We ran r²SCAN on InAl2NP2 [I-4m2] (+1.5% shear strain between [100] and [001]) and found that its avg. NN distance rNN is 2.203 angstrom, its minimum distance from In to its nearest neighbors is 2.475 angstrom and its maximum first-shell In–neighbour separation r_max is 2.483 angstrom.
We ran r²SCAN+D3(BJ) on monoclinic HfTiSe₂Te₂ [Pm] ((100) biaxial strain, ε∥ = +1.5%, ε⊥ = 0) and found that its avg. NN distance rNN is 2.666 angstrom, its minimum distance from Te to its nearest neighbors is 2.803 angstrom and its maximum first-shell Te–neighbour separation r_max is 2.890 angstrom.
We ran r²SCAN on tetragonal AuGaS₂ [P4₂/m] (keeping the AuAlS₂ lattice) and found that its avg. NN distance rNN is 2.305 angstrom and its mean distance d_avg of the 4 nearest atoms from the Ga site is 2.309 angstrom.
We ran PBEsol on orthorhombic CsRbPb₂Cl₆ [Pmn2₁] (keeping the CsRbPb₂Br₆ lattice) and found that its avg. NN distance rNN is 2.977 angstrom and its average distance from the Cl site to the atoms in its nearest-neighbour shell is 2.926 angstrom.